DFT results

B3LYP-D4/C-PCM predicts that the saddle point for acidic hydrolysis of the Ti-O bond in Ti(OH)₃-OTi(OH)₃, a cluster model of TiO₂, by H₃O⁺ in water (4 further explicit waters, etchant at 1 mol/L, hydrolysis; at this point: Ti-O breaks) has a Ti-O distance (bond to the leaving group) of 2.930 Å and a magnitude of the imaginary frequency of 100 cm-1.